{"formula": "Au₂AgZn", "sg": "P4/mmm, #123", "case": "pressurized to 3 GPa", "xc": "PET-MAD-S 1.6 (machine-learned potential)", "remark": "without LO-TO splitting", "highest optical phonon frequency at Γ [1/cm]": 177}
{"formula": "hR24-tungsten triboride", "sg": "R3̄m, #166", "xc": "GGA-PBEsol", "remark": "without LO-TO splitting", "highest optical phonon frequency at Γ [1/cm]": 984}